Calculated properties

When Mo deposition on an Mo(110) substrate by thermal ALD with sequential exposures to MoOCl4 and then SiH(CH3)3 (doses: 10 Pa for 2 s then 100 Pa for 10 s, with 5 s purges) is calculated with a mean-field microkinetic model on RPBE//rev-vdW-DF2 (worse than guessing on published processes) (remark: this model missed its lab check; some by-products' volatility is assumed; saturation is unsure, as dense layers rebuild the surface; no growth of Mo, with solid C favoured; that may be false, as this functional puts deposition too far uphill), the net GPC (Mo, 300 °C) is 0.00 atoms/nm² and the net GPC (Mo, 400 °C) is 0.00 atoms/nm².
We ran DD-PBE0 on interstitial Cl in amorphous Ga-Zn oxide (Ga:Zn = 1:5) (at a site where it rests at charge -1 as a chloride ion, with Cl bonded to Zn at 2.35 Å, Zn at 2.47 Å, Fermi level at the conduction band minimum, against ½Cl2) (remark: a learned potential made the glass; not checked against measurements; one site in one model; includes a lasting rearrangement of the glass) and found that its energy required to form the defect in charge state -1 is -1.29 eV.
When an O atom (bonded to 2 In and 1 Ga; 2.26 Å from the defect) at an O vacancy (charge +2; the missing O was bonded to 1 In, 1 Ga and 2 Zn; nearest metals Zn at 2.1 Å, Zn at 2.3 Å, In at 2.4 Å, Ga at 2.4 Å and Zn at 3.3 Å) in amorphous In-Ga-Zn oxide (In:Ga:Zn = 2:1:3) is calculated with r2SCAN (remark: such values missed their lab check; a learned potential made the glass), the ¹⁷O quadrupolar coupling constant C_Q is 3.72 MHz and the EFG asymmetry parameter η is 0.60.
When the decomposition of (CH3)3CNH2* into CH3C(CH2)(CH3)NH2* and H* over Ru(0001) with MeCp preadsorbed at 1.9 × 10¹⁴ cm⁻² (periodic surface cell of 1.59 square nanometres) is calculated with harmonic transition-state theory on optB88-vdW//rev-vdW-DF2 (remark: the same calculation in rev-vdW-DF2 missed its lab check on clean surfaces' barriers; any barrier to entering the layer is left out; may be too fast, as any rise to the separated fragments isn't counted), the log10(sr) at 300 °C, with sr the reactive sticking coefficient without blocking by the layer is -0.5.
We ran PBEsol on HSE06 geometries on a Ga dangling bond (backed by three N) with added Cl (charge 0; 0.1 Å into the amorphous SiO2 from the interface at the Ga face (0001) of GaN; nearest its centre are Cl at 1.2 Å, Ga at 1.2 Å and N at 2.1 Å) in a stack of SiO2/GaN stack with interfaces on the polar GaN faces (remark: atoms' shifts narrowly missed their lab check; one small model of the interface) and found that its initial-state contribution to the defect-induced N 1s binding-energy shift of an atom 3.0 Å from the defect's center is 0.56 eV, its initial-state contribution to the defect-induced O 1s binding-energy shift of an atom 3.0 Å from the defect's center is 0.21 eV, its initial-state contribution to the defect-induced O 1s binding-energy shift of an atom 3.1 Å from the defect's center is 0.31 eV, its initial-state contribution to the defect-induced N 1s binding-energy shift of an atom 3.1 Å from the defect's center is -0.19 eV, its initial-state contribution to the defect-induced Ga 2p binding-energy shift of an atom 3.2 Å from the defect's center is -0.64 eV and its initial-state contribution to the defect-induced Si 2p binding-energy shift of an atom 3.5 Å from the defect's center is 0.20 eV.
We ran r2SCAN+rVV10 on the band of the Si-N stretch of NH2 bonded to Si (one mode per cell) at the reacting site after the step N-Hf(NH2)(NMe2)2* + NH3 → N-Hf(NH2)2(NMe2)* + HNMe2 (earlier: Hf(NMe2)4 binds at N-H and loses NMe2 as HNMe2, then NH3 replaces the grafted group's NMe2 with NH2, releasing HNMe2) on (0001) surface of β-Si3N4 bearing 6.0 NH2 and 6.0 NH per square nanometer (slab model with a cell area of 1.5 nm²) (remark: not checked against measurements; the product may have lower forms) and found that its IR band intensity per simulation cell (electric field along the surface normal) is 16 km/mol.
We ran DD-PBE0 on HSE06 geometries on N at the O position neighboring F at the O position (N_O–F_O) in tetragonal zirconium(IV) silicate in I41/amd (charge +1, spin 1/2, about Cs symmetry, nucleus: O with 1 Si at 1.63 Å and 2 Zr at 2.12 to 2.33 Å, 2.99 Å from the atom with the most spin, mean of 2 alike) and found that its isotropic hyperfine parameter a for ¹⁷O is -3.63 MHz, its ¹⁷O anisotropic hfi parameter (A∥ − a)/2 is -2.05 MHz, its ¹⁷O nuclear quadrupole coupling e²Qq/h is -2.90 MHz and its local spin population from Voronoi analysis is 0.011 electrons.
We ran r2SCAN+rVV10 on a free-standing (111) film of 6 cation layers cut from monoclinic (P21/c) ZrO2 (bare, doped with 2 Y for Zr and 1 O vacancy per 49 Å² cell, dopants in the outermost cation layer) (remark: this method missed its lab check) and found that its E_seg (vs. film center, negative = favorable) is -0.890 eV per Y.
When Zn/Os(0001) (single adatom) is calculated with PBEsol (remark: the same calculation in r2SCAN+rVV10 missed its lab check on barriers), the hopping barrier along the easiest diffusion direction is 0.131 eV.
When Ir adatom (single, isolated) on monolayer h-BN (no reaction with the surface) is calculated with rev-vdW-DF2 (remark: the same calculation in r2SCAN+rVV10 missed its lab check), the −E_ads, relative to the free atom (positive for stable adsorption) is 1.32 eV.
We ran rev-vdW-DF2 on Al(CH2CHCH2)I adsorbed on Al-terminated Ni2Al3(10-11) (remark: this method missed its lab check; some starts fell apart, so it may be short-lived) and found that its ΔE_form (ref. Al(s), CH4(g), HI(g), H2(g)) is 0.02 eV.
When the band of the O-H stretch of hydrogen-bonded OH bonded to Si (one mode per cell) at the reacting site after the step Hf-O-H* + SiMe3(NMe2) → Hf-O-SiMe3* + HNMe2 (earlier: HfCl4 binds at O-H and loses Cl as HCl, then H2O replaces the grafted group's Cl with OH, releasing HCl (three times)) on OH-terminated α-cristobalite SiO2(101) with 4.9 single Si-OH groups per nm² (slab model with a cell area of 1.6 nm²) is calculated with r2SCAN+rVV10 (remark: such values missed their lab check in r2SCAN+rVV10; the product may have lower forms; rough for a hydrogen-bonded group), the 0→1 transition wavenumber (Morse oscillator estimate) is 3177 1/cm.
When Pt at the Ga position (Pt_Ga) in tetragonal ordered Ga0.5Al0.5Sb in P-4m2 (ordered alloy) is calculated with r2SCAN+rVV10, the nearest-neighbor Pt-Sb distance (charge state 0) is 2.58 Å, the Pt displacement from the ideal lattice site, charge state 0 is 0.11 Å, the nearest-neighbor Pt-Sb distance (charge state -2) is 2.58 Å and the Pt displacement from the ideal lattice site, charge state -2 is 0.06 Å.
We ran PBE0-D3(BJ)//ωB97X-D3(BJ) on the gas-phase oxidative addition Pt(CH3)2(cod) + HF → PtH(CH3)2(cod)F (cod: 1,5-cyclooctadiene) (remark: the same calculation in ωB97M-V missed its lab check on activation energies; a far lower saddle may exist) and found that its Δ‡H at 298 K (singlet PES, referenced to separated reactants) is 178.4 kJ mol⁻¹.
When the reaction O-H* + MgCp2 → O-Mg(C5H5)* + CpH (first ligand exchange) on hydroxylated α-Al2O3(0001) slab carrying 5.1 terminal OH and 5.1 bridging OH groups per square nanometre (computational cell spanning 1.37 nm^2) is calculated with r2SCAN+rVV10 (remark: this method missed its lab check on barriers; other bonds change too; the path ends above the lowest product, and the step's own rise may be far lower), the effective barrier with desorption included (largest climb from any state to a later one along the reaction path) is 0.83 eV.
We ran HSE06 on r2SCAN+rVV10 geometries on the 180° DW on (010) in o-HfO2 (Pca21) (tetragonal pattern unchanged across the wall, polar layers staggered by half a cell, nonpolar axes a and b strained by +1.5% and 0%, respectively) (remark: not checked against measurements; no true barrier, as the top lies below an end in this method) and found that its rigid-wall hopping barrier for one step, O staying in its cation tetrahedron is -7.6 mJ/m².